Computed values

## gas-phase dissociative ionization e⁻ + Al(allyl)Me2 → AlMe2 + allyl⁺ + 2 e⁻
B2GP-PLYP-D3(BJ)//ωB97X-D3(BJ) results
remark: not checked against measurements
thermodynamic energy threshold E_thr at 0 K: 10.86 eV

## amorphous HfO2 surface with an OH density of 6.7 nm⁻², reaction [C4H4N]* + HfCl4 → Cl* + [C4H4N]HfCl3 at a full inhibitor layer of pyrrole (bound by pyrrole + OH* → C4H4N* + H2O; 3.3 per nm²), 1.19 nm² supercell, gas pressure 10 Pa
transition-state theory on ωB97M-V//r2SCAN+rVV10 results
remark: not checked against measurements; from a constrained structure, not a true saddle; one patch of a glass that a learned potential made; the products lie above the transition state; with estimated vibrations
Arrhenius Ea of the reaction from the adsorbed state at 250 °C: 0.42 eV
log k (base 10, k in s⁻¹) for the surface reaction from the adsorbed state at 250 °C: 9.0
log10 of the probability of reaction per gas-surface collision at 250 °C: -0.1

## gaseous niobium pentafluoride (NbF5), F atom (bonded to Nb; F-Nb 1.84 Å; one of 3 alike), free gas-phase molecule
r2SCAN ΔSCF on r2SCAN+rVV10 geometries results
remark: its lab check passed, but lacked some of these elements
F 1s binding energy (referenced to the vacuum level, calibrated to one measured line): 693.27 eV
F 1s core-level shift (CLS) from the line of F bound to H in gas-phase HF: -1.04 eV
F 1s initial-state shift vs. H-bound F in HF(g): 1.34 eV
final-state component ΔE_final of the F 1s shift from F bonded to H in HF gas: -2.38 eV

## amorphous Ga-Zn oxide (Ga:Zn = 1:1), O atom (bonded to 2 Ga and 2 Zn; 3.81 Å from the defect) at interstitial H (charge +1; as a hydroxyl; nearest metals Ga at 2.4 Å, Ga at 2.6 Å, Zn at 2.6 Å, Zn at 2.6 Å and Zn at 2.6 Å)
r2SCAN results
remark: not checked against measurements; a learned potential made the glass; includes a lasting rearrangement of the glass; without the cell's charged background, about 0.2 eV higher per unit of positive charge; with the core hole its sign may differ
initial-state O 1s core-level binding energy shift relative to the O average in the defect-free film: 0.16 eV
initial-state ΔBE(O 1s) vs. the same atom without the defect: 0.22 eV

## a-InGaZnO (In:Ga:Zn = 1:1:4), O atom (bonded to 1 In, 1 Ga and 2 Zn; 3.25 Å from the defect) at an O vacancy (charge 0; the missing O was bonded to 4 Zn; nearest metals Zn at 1.5 Å, Zn at 1.8 Å, Zn at 1.9 Å, Zn at 2.8 Å and Zn at 3.3 Å)
LAK on r2SCAN geometries results
remark: such values missed their lab check; a learned potential made the glass
C_Q(¹⁷O): -2.62 MHz

## AlN(10-10), with one NH2 on each top Al and one H on each top N, Si atom (in ClH2Si; bonded to 2 H and Cl, and to 2 N of the surface) of the adsorbed product of the step N-H* + SiH2Cl2 → N-SiH2Cl* + HCl, coverage 1.08 per nm²
r2SCAN ΔSCF on r2SCAN+rVV10 geometries results
remark: its lab check passed, but had no case like this; the product may have lower forms
EB(Si 2p3/2) (adsorbate-free surface E_vac = 0, calibrated to one experimental line): 105.13 eV

## clean Ru(0001) surface, HfCl4 adsorbed on a full inhibitor layer of C6H6 (bound by C6H6 → C6H6*; 2.5 per nm²), less one molecule per cell,, slab cell with a surface area of 1.57 nm²
r2SCAN+rVV10 results
remark: the inhibitors move aside, over an unknown barrier
shortest adsorbate–surface Cl–Ru distance (Cl of the adsorbate, Ru of the surface): 2.51 Å
shortest adsorbate–surface Hf–Ru distance (Hf of the adsorbate, Ru of the surface): 2.55 Å
Hf height of the precursor above the pristine layer's top heavy atom: 0.2 Å
total Bader charge of the adsorbed molecule: -0.50 e

## gas-phase dissociation AlCl(NMe2)2⁺ → AlCl(NMe2) + NMe2⁺
ωB97M-V//ωB97X-D3(BJ) results
remark: not checked against measurements; a ground state's spin is unsure; the ion is taken intact, though it has a lower isomer
dissociation energy (T = 0 K): 4.87 eV

## α-aluminium oxide (space group #167), H(i)-N(O), charge-state-specific ground-state geometry
r2SCAN results
remark: the pair may not be bound; not checked against measurements
ε(0/2-) − Ev: 6.04 eV
pressure coefficient of the (0/-2) transition level relative to the valence band maximum: 18 meV/GPa
pressure derivative of the (0/-2) level depth below the conduction-band minimum: 32 meV/GPa

## gaseous P(NMe2)2, name: bis(dimethylamido)phosphorus
binary-encounter-Bethe (BEB) theory on Hartree-Fock orbitals with an ωB97M-V threshold results
remark: not checked against measurements
electron-impact ionization rate constant (Maxwellian EEDF, Te = 2 eV): 1.3e-15 m³/s
electron-impact ionization rate constant (Maxwellian EEDF, Te = 3 eV): 6.3e-15 m³/s
electron-impact ionization rate constant (Maxwellian EEDF, Te = 5 eV): 3e-14 m³/s
electron-impact ionization rate constant (Maxwellian EEDF, Te = 10 eV): 1.4e-13 m³/s

## the gas-phase dissociative electron attachment e⁻ + MoF5(NHtBu) → MoF4(NHtBu)⁻ + F
B2GP-PLYP-D3(BJ)//ωB97X-D3(BJ) results
remark: not checked against measurements
thermodynamic energy threshold E_thr at 0 K: 1.00 eV

## Be/Zr co-substituted wurtzite AlN with cation-site fractions of 12.5% Be and 12.5% Zr, σ = 0, monodomain, single SQS configuration, Al36Be6Zr6N48
r2SCAN+rVV10 results
remark: not checked against measurements; linear only in small strains
e31: -0.85 C/m2
e15: -0.22 C/m2
clamped-film piezoelectric coefficient e31,f: -1.21 C/m2